Calculated properties

According to r2SCAN-D4//rev-vdW-DF2, solid Ni(C11H25NPS)2 (C11H25NPS has SMILES CC(C)N=P([S-])(C(C)(C)C)C(C)(C)C) (molecular crystal, space group P21/c, 4 formula units per primitive cell) (remark: the same calculation in rev-vdW-DF2 missed its lab check on differences between like compounds) has an electronic sublimation energy (no vibrational corrections) of 129.8 kJ/mol, a ΔH_subl at 298 K (est., static energy less 2RT) of 124.8 kJ/mol and a D4 London dispersion contribution to the sublimation energy (no vibrations) of 96.2 kJ/mol. At the rev-vdW-DF2 level, solid Mn(C13H9)(CO)3 (C13H9 has SMILES c1ccc2c(c1)cc1cccc[c-]12) (molecular crystal, space group P212121, 8 formula units per primitive cell) (remark: this method missed its lab check on differences between like compounds; this functional's sublimation energies depend on the pseudopotentials) shows an electronic sublimation energy (no vibrational corrections) of 109.6 kJ/mol, a ΔH_subl at 298 K (est., static energy less 2RT) of 104.7 kJ/mol, a static sublimation energy without molecular relaxation of 112.2 kJ/mol and a single-molecule energy change on optimisation in vacuo from the solid-state geometry of -2.6 kJ/mol. According to rev-vdW-DF2, solid Yb(C11H24N3)(C5H5)2 (C11H24N3 has SMILES CC(C)[N-]C(=NC(C)(C)C)NC(C)C) (molecular crystal, space group Pbca, 8 formula units per primitive cell) (remark: this method missed its lab check on differences between like compounds; this functional's sublimation energies depend on the pseudopotentials) has an electronic sublimation energy (no vibrational corrections) of 139.2 kJ/mol, a ΔH_subl at 298 K (est., static energy less 2RT) of 134.2 kJ/mol, a static sublimation energy without molecular relaxation of 143.8 kJ/mol and a single-molecule energy change on optimisation in vacuo from the solid-state geometry of -4.7 kJ/mol. At the rev-vdW-DF2 level, the sublimation 1/4 Li4(C4F9O)4(s) → LiC4F9O(g) (C4F9O has SMILES [O-]C(C(F)(F)F)(C(F)(F)F)C(F)(F)F) (molecular crystal, space group P21/c, 4 formula units per primitive cell) (remark: this method missed its lab check on differences between like compounds; the molecule's bonding changes as it leaves the crystal; this functional's sublimation energies depend on the pseudopotentials) shows an electronic sublimation energy (no vibrational corrections) of 187.0 kJ/mol and a ΔH_subl at 298 K (est., static energy less 2RT) of 182.0 kJ/mol. According to r2SCAN+rVV10//rev-vdW-DF2, solid Fe(C8H7F3NOS)2 (C8H7F3NOS has SMILES Cc1nc(C=C([O-])C(F)(F)F)sc1C) (molecular crystal, space group C2/c, 4 formula units per primitive cell) (remark: the same calculation in rev-vdW-DF2 missed its lab check on differences between like compounds) has an electronic sublimation energy (no vibrational corrections) of 177.0 kJ/mol and a heat of sublimation at 298 K of 172.0 kJ/mol. According to PBE0-D4//rev-vdW-DF2, solid Mn(C3HF4)(CO)5 (C3HF4 has SMILES FC(F)=[C-]C(F)F) (molecular crystal, space group P21/c, 4 formula units per primitive cell) (remark: the same calculation in rev-vdW-DF2 missed its lab check on differences between like compounds) has an electronic sublimation energy (no vibrational corrections) of 80.5 kJ/mol, a heat of sublimation at 298 K of 75.4 kJ/mol and a D4 London dispersion contribution to the sublimation energy (no vibrations) of 81.8 kJ/mol. At the r2SCAN-D4//rev-vdW-DF2 level, solid Zr(C6H6NO)2(OiPr)2 (C6H6NO has SMILES Cc1cccc([O-])n1) (molecular crystal, space group P21/c, 8 formula units per primitive cell, hypothetical packing copied from the Ti analogue) (remark: the same calculation in rev-vdW-DF2 missed its lab check on differences between like compounds) shows an electronic sublimation energy (no vibrational corrections) of 121.4 kJ/mol, a ΔH_subl at 298 K (est., static energy less 2RT) of 116.4 kJ/mol and a D4 London dispersion contribution to the sublimation energy (no vibrations) of 77.2 kJ/mol. At the r2SCAN+rVV10//rev-vdW-DF2 level, solid Zr(C15H28N3)2(NMe2)2 (C15H28N3 has SMILES CN(C)C(=NC1CCCCC1)[N-]C1CCCCC1) (molecular crystal, space group P21/c, 4 formula units per primitive cell) (remark: the same calculation in rev-vdW-DF2 missed its lab check on differences between like compounds) shows an electronic sublimation energy (no vibrational corrections) of 199.4 kJ/mol and a ΔH_subl at 298 K (est., static energy less 2RT) of 194.4 kJ/mol. At the r2SCAN+rVV10//rev-vdW-DF2 level, the sublimation Al2(C11H21N3Si2)2(Me)2(s) → Al2(C11H21N3Si2)2(Me)2(g) (C11H21N3Si2 has SMILES C[Si](C)(C)N=c1cccc([N-][Si](C)(C)C)[n-]1) (molecular crystal, space group P21/c, 4 formula units per primitive cell) (remark: the same calculation in rev-vdW-DF2 missed its lab check on differences between like compounds) shows an electronic sublimation energy (no vibrational corrections) of 156.8 kJ/mol and a ΔH_subl at 298 K (est., static energy less 2RT) of 151.8 kJ/mol. At the rev-vdW-DF2 level, the sublimation 1/3 Zn3(C5H12N3)3(Et)3(s) → ZnC7H17N3(g) (C5H12N3 has SMILES CN(C)C(=[N-])N(C)C) (molecular crystal, space group P-1, 2 formula units per primitive cell) (remark: this method missed its lab check on differences between like compounds; this functional's sublimation energies depend on the pseudopotentials) shows an electronic sublimation energy (no vibrational corrections) of 143.8 kJ/mol and a ΔH_subl at 298 K (est., static energy less 2RT) of 138.8 kJ/mol. According to PBE0-D4//rev-vdW-DF2, solid Nd(C5H4SiMe3)3 (C5H4SiMe3 has SMILES C[Si](C)(C)c1cc[cH-]c1) (molecular crystal, space group Pbca, 8 formula units per primitive cell) (remark: the same calculation in rev-vdW-DF2 missed its lab check on differences between like compounds) has an electronic sublimation energy (no vibrational corrections) of 132.8 kJ/mol, a ΔH_subl at 298 K (est., static energy less 2RT) of 127.9 kJ/mol and a D4 London dispersion contribution to the sublimation energy (no vibrations) of 150.4 kJ/mol. At the r2SCAN+rVV10//rev-vdW-DF2 level, solid V(C16H22Si2) (C16H22Si2 has SMILES C[Si](C)(c1ccccc1)[Si](C)(C)c1ccccc1) (molecular crystal, space group Pnma, 4 formula units per primitive cell) (remark: the same calculation in rev-vdW-DF2 missed its lab check on differences between like compounds) shows an electronic sublimation energy (no vibrational corrections) of 130.6 kJ/mol and a ΔH_subl at 298 K (est., static energy less 2RT) of 125.6 kJ/mol. According to PBE0-D4//rev-vdW-DF2, solid Y(C12H19N2)3 (C12H19N2 has SMILES CC(C)N=C(C#CC1CC1)[N-]C(C)C) (molecular crystal, space group P-1, 2 formula units per primitive cell, hypothetical packing copied from the Ho analogue, an ordered model of a disordered crystal) (remark: the same calculation in rev-vdW-DF2 missed its lab check on differences between like compounds) has an electronic sublimation energy (no vibrational corrections) of 165.7 kJ/mol, a ΔH_subl at 298 K (est., static energy less 2RT) of 160.8 kJ/mol and a D4 London dispersion contribution to the sublimation energy (no vibrations) of 204.6 kJ/mol. According to rev-vdW-DF2, solid Zr(C17H29)(C7H7) (C17H29 has SMILES CC(C)(C)c1cc(C(C)(C)C)[c-](C(C)(C)C)c1, C7H7 has SMILES C1=CC=C[CH-]C=C1) (molecular crystal, space group P21/c, 4 formula units per primitive cell) (remark: this method missed its lab check on differences between like compounds; this functional's sublimation energies depend on the pseudopotentials) has an electronic sublimation energy (no vibrational corrections) of 133.1 kJ/mol, a ΔH_subl at 298 K (est., static energy less 2RT) of 128.1 kJ/mol, a static sublimation energy without molecular relaxation of 137.8 kJ/mol and a single-molecule energy change on optimisation in vacuo from the solid-state geometry of -4.7 kJ/mol. According to r2SCAN+rVV10//rev-vdW-DF2, solid Co(C12H12) (C12H12 has SMILES c1c[cH-]c(CCc2ccc[cH-]2)c1) (molecular crystal, space group P-3c1, 18 formula units per primitive cell) (remark: the same calculation in rev-vdW-DF2 missed its lab check on differences between like compounds) has an electronic sublimation energy (no vibrational corrections) of 104.0 kJ/mol and a ΔH_subl at 298 K (est., static energy less 2RT) of 99.1 kJ/mol. According to r2SCAN-D4//rev-vdW-DF2, Au(PCl3)Cl(s) (molecular crystal, space group P21/c, 4 formula units per primitive cell) (remark: the same calculation in rev-vdW-DF2 missed its lab check on differences between like compounds) has an electronic sublimation energy (no vibrational corrections) of 97.3 kJ/mol, a heat of sublimation at 298 K of 92.4 kJ/mol and a D4 London dispersion contribution to the sublimation energy (no vibrations) of 44.1 kJ/mol. At the PBE0-D4//rev-vdW-DF2 level, the sublimation Hf2(C6H15NSi)2(NMe2)4(s) → Hf2(C6H15NSi)2(NMe2)4(g) (C6H15NSi has SMILES CC[Si]([N-2])(CC)CC) (molecular crystal, space group P21/c, 2 formula units per primitive cell, hypothetical packing copied from the Ti analogue) (remark: the same calculation in rev-vdW-DF2 missed its lab check on differences between like compounds) shows an electronic sublimation energy (no vibrational corrections) of 125.3 kJ/mol, a heat of sublimation at 298 K of 122.9 kJ/mol and a D4 London dispersion contribution to the sublimation energy (no vibrations) of 146.0 kJ/mol. According to rev-vdW-DF2, the sublimation 1/2 Pb2(hmds)2(OiPr)2(s) → PbC9H25NOSi2(g) (molecular crystal, space group P-1, 1 formula unit per primitive cell) (remark: this method missed its lab check on differences between like compounds; this functional's sublimation energies depend on the pseudopotentials) has an electronic sublimation energy (no vibrational corrections) of 152.7 kJ/mol and a heat of sublimation at 298 K of 149.2 kJ/mol. At the rev-vdW-DF2 level, solid Ir(C12H15Si)(cod) (C12H15Si has SMILES C[Si](C)(C)[c-]1ccc2ccccc21) (molecular crystal, space group Pbca, 8 formula units per primitive cell, hypothetical packing copied from the Co analogue) (remark: this method missed its lab check on differences between like compounds; this functional's sublimation energies depend on the pseudopotentials) shows an electronic sublimation energy (no vibrational corrections) of 129.5 kJ/mol, a ΔH_subl at 298 K (est., static energy less 2RT) of 124.6 kJ/mol, a static sublimation energy without molecular relaxation of 131.0 kJ/mol and a single-molecule energy change on optimisation in vacuo from the solid-state geometry of -1.4 kJ/mol. At the r2SCAN-D4//rev-vdW-DF2 level, the conversion 2 CdBr2 (solid) → Cd2Br4 (gas) (layered structure, space group R-3m, 1 formula unit per primitive cell) (remark: the same calculation in rev-vdW-DF2 missed its lab check on differences between like compounds; the volume may be wrong, to judge by measurements) shows an electronic sublimation energy (no vibrational corrections) of 244.5 kJ/mol and a heat of sublimation at 298 K of 239.8 kJ/mol. According to rev-vdW-DF2, the sublimation 1/2 Ti2(C8H14NO2)2(OiPr)6(s) → TiC17H35NO5(g) (C8H14NO2 has SMILES COCCN=C(C)C=C(C)[O-]) (molecular crystal, space group P-1, 1 formula unit per primitive cell, hypothetical packing copied from the Zr analogue) (remark: this method missed its lab check on differences between like compounds; this functional's sublimation energies depend on the pseudopotentials) has an electronic sublimation energy (no vibrational corrections) of 137.8 kJ/mol and a heat of sublimation at 298 K of 132.9 kJ/mol. According to PBE0-D4//rev-vdW-DF2, solid Sn(C16H36N3O)2 (C16H36N3O has SMILES CC(C)(C)NCC([O-])(CNC(C)(C)C)CNC(C)(C)C) (molecular crystal, space group P21/c, 4 formula units per primitive cell) (remark: the same calculation in rev-vdW-DF2 missed its lab check on differences between like compounds) has an electronic sublimation energy (no vibrational corrections) of 139.1 kJ/mol, a ΔH_subl at 298 K (est., static energy less 2RT) of 134.2 kJ/mol and a D4 London dispersion contribution to the sublimation energy (no vibrations) of 166.2 kJ/mol. At the rev-vdW-DF2 level, the sublimation 1/4 K4(OSiMe3)4(s) → KC3H9OSi(g) (molecular crystal, space group F-43c, 2 formula units per primitive cell) (remark: this method missed its lab check on differences between like compounds; this functional's sublimation energies depend on the pseudopotentials) shows an electronic sublimation energy (no vibrational corrections) of 186.6 kJ/mol and a heat of sublimation at 298 K of 181.1 kJ/mol. At the rev-vdW-DF2 level, solid Gd(bipy)(S2CNEt2)3 (molecular crystal, space group P21/c, 4 formula units per primitive cell) (remark: this method missed its lab check on differences between like compounds; this functional's sublimation energies depend on the pseudopotentials) shows an electronic sublimation energy (no vibrational corrections) of 267.4 kJ/mol, a ΔH_subl at 298 K (est., static energy less 2RT) of 262.5 kJ/mol, a static sublimation energy without molecular relaxation of 289.2 kJ/mol and a single-molecule energy change on optimisation in vacuo from the solid-state geometry of -21.7 kJ/mol.